Q: What does RPBE give for O_i at the Σ5 (310)[001] STGB of CsCl-type RuAl (one segregated atom for every 0.84 nm² of boundary) (remark: not checked against measurements)?
A: The Rice-Wang change in work of separation per solute atom, solute at its most stable site on either fracture surface (negative if embrittling) is -1.04 eV.

Task: estimate the RPBE result for Cl segregant at the Ti-terminated Mo(110)/TiN(111) coincidence interface (areal solute density 1/0.98 nm⁻², commensurate 14:13 surface cells, θ = 0.8°, ε(TiN) = 0.2%, -2.7%) (remark: the same calculation in r2SCAN missed its lab check; an idealized interface, with no sites tried inside the TiN).
Answer: ΔW_sep per solute atom (Rice-Wang), solute on the Mo fracture surface, negative for embrittlement -4.54 eV

Task: estimate the RPBE result for Mo at the coincidence interface of Ru(0001) with Ti(0001) (one solute atom per 1.01 nm², matched at 16:13 surface cells, rotated by 13.9°, Ti strained by 2.2% and 2.2%) (remark: the same calculation in r2SCAN missed its lab check; an idealized interface, with no sites tried inside the Ti; the conductor would break within itself first).
Answer: ΔW_sep per solute atom (Rice-Wang), solute on the Ti fracture surface, negative for embrittlement 1.85 eV

Task: estimate the DFT-r2SCAN result for interstitial nitrogen at the Σ = 5 (310)[001] symmetrical tilt grain boundary in Al3Sc (L12 structure) (one segregated atom for every 1.06 nm² of boundary) (remark: not checked against measurements).
Answer: Rice-Wang change in work of separation per solute atom, solute at its most stable site on either fracture surface (negative if embrittling) -0.06 eV, solute-induced change in work of separation, with the solute at its most stable site on either fracture surface -0.01 J/m² and FS segregation energy of the solute from an interstitial site in bulk Al3Sc, minimum-energy site on either fracture surface (negative = bound) -1.24 eV

Task: estimate the RPBE result for interstitial N segregated to the (101)[010] STGB of the θ phase CuAl2 (one segregated atom for every 0.92 nm² of boundary) (remark: not checked against measurements; a lower structure of the clean boundary exists).
Answer: Rice-Wang change in work of separation per solute atom, solute at its most stable site on either fracture surface (negative if embrittling) 0.46 eV

Q: What does RPBE give for Ni at the Cu(111)/Ru(0001) coincidence interface (1 solute per 0.72 nm², 13:12 surface unit cell match, twist angle 16.1°, Ru strain -2.7% and -2.7%) (remark: the same calculation in r2SCAN missed its lab check; an idealized interface, with no sites tried inside the Ru; the conductor would break within itself first)?
A: The ΔW_sep per solute atom (Rice-Wang), solute on the Ru fracture surface, negative for embrittlement is 0.61 eV.

Task: estimate the RPBE result for interfacial B in the Rh(111)/Ta-TaN(0001) coincidence interface (Ta-terminated TaN, WC structure type) (areal solute density 1/1.00 nm⁻², commensurate 16:13 surface cells, θ = 13.9°, ε(TaN) = 1.5%, 1.5%) (remark: the same calculation in r2SCAN missed its lab check; an idealized interface, with no sites tried inside the TaN; the conductor would break within itself first).
Answer: change in ideal work of separation per segregant atom, Rice-Wang thermodynamic model, segregant on the TaN fracture surface (negative if embrittling) 0.33 eV

Task: estimate the DFT-PBEsol result for interfacial Si in the Cu(111)/Ti-TiN(111) coincidence interface (Ti-terminated TiN) (areal solute density 1/0.66 nm⁻², commensurate 4:3 surface cells, θ = 30°, ε(TiN) = -2.4%, -2.4%) (remark: the same calculation in r2SCAN missed its lab check; an idealized interface, with no sites tried inside the TiN; the conductor would break within itself first).
Answer: change in ideal work of separation per segregant atom, Rice-Wang thermodynamic model, segregant on the TiN fracture surface (negative if embrittling) 0.63 eV

Task: estimate the DFT-r2SCAN result for Cu at the Σ13 (31-40)[0001] symmetric tilt grain boundary in hcp Ru (one solute atom per 0.83 nm²) (remark: only its sign was checked against measurements; the host has moments that may be an artifact).
Answer: Rice-Wang change in work of separation per solute atom, solute at its most stable site on either fracture surface (negative if embrittling) -0.81 eV and solute-induced change in work of separation, with the solute at its most stable site on either fracture surface -0.16 J/m²

Task: estimate the DFT-PBEsol result for B solute at the Σ9(114)[1-10] STGB in fcc Rh (one segregated atom for every 1.23 nm² of boundary) (remark: only its sign in r2SCAN was checked against measurements; the fracture surfaces are metastable).
Answer: Rice-Wang change in work of separation per solute atom, solute at its most stable site on either fracture surface (negative if embrittling) -0.62 eV

Task: estimate the DFT-r2SCAN result for H-doped Σ11 (113)[1-10] symmetric tilt grain boundary in fcc Al (one segregated atom for every 0.93 nm² of boundary) (remark: only its sign was checked against measurements).
Answer: Rice-Wang change in work of separation per solute atom, solute at its most stable site on either fracture surface (negative if embrittling) -0.56 eV and solute-induced change in work of separation, with the solute at its most stable site on either fracture surface -0.10 J/m²

Q: What does RPBE give for the fcc Cu Σ7(111) twist GB with a solute C atom (one segregated atom for every 1.16 nm² of boundary) (remark: only its sign in r2SCAN was checked against measurements)?
A: The Rice-Wang change in work of separation per solute atom, solute at its most stable site on either fracture surface (negative if embrittling) is 0.22 eV.

Task: estimate the r²SCAN+rVV10 result for S substituting for Al at the coincidence interface of Al-terminated θ-CuAl2(001) with two sheets of graphene (one solute atom per 1.08 nm², matched at 3:20 surface cells, rotated by 15°, graphene strained by 3.5% and -0.4%) (remark: the same calculation in r2SCAN missed its lab check; an idealized interface, with no sites tried inside the graphene).
Answer: per-solute change in Griffith work of fracture with the solute retained on the graphene surface (Rice-Wang theory, negative if embrittling) 4.26 eV and change in the work of separation per area (solute on the graphene fracture surface) 0.63 J/m²

Task: estimate the DFT-r2SCAN result for H at the coincidence interface of Mo(110) with O-terminated α-quartz SiO2(0001) (one solute atom per 1.19 nm², matched at 17:6 surface cells, rotated by 4.7°, SiO2 strained by -0.9% and -4.3%) (remark: this method missed its lab check; an idealized interface, with no sites tried inside the SiO2; the partner has distorted; the conductor would break within itself first; the fracture surfaces are metastable; the bare oxygen-rich face may have a lower form).
Answer: ΔW_sep per solute atom (Rice-Wang), solute on the Mo fracture surface, negative for embrittlement -0.45 eV and change in work of separation per unit area (solute on the Mo fracture surface) -0.06 J/m²

Task: estimate the RPBE result for Si at the coincidence interface of Rh(111) with bcc Ta(110) (one solute atom per 0.75 nm², matched at 6:5 surface cells, rotated by 19.5°, Ta strained by -0.4% and -2.4%) (remark: the same calculation in r2SCAN missed its lab check; an idealized interface, with no sites tried inside the Ta; the conductor would break within itself first).
Answer: ΔW_sep per solute atom (Rice-Wang), solute on the Ta fracture surface, negative for embrittlement 0.76 eV

Task: estimate the RPBE result for Mo_Rh at the Σ3 (111)[1-10] STGB in CsCl-type RhAl (one segregated atom for every 0.61 nm² of boundary) (remark: not checked against measurements; the fracture surfaces are metastable).
Answer: Rice-Wang change in work of separation per solute atom, solute at its most stable site on either fracture surface (negative if embrittling) 0.77 eV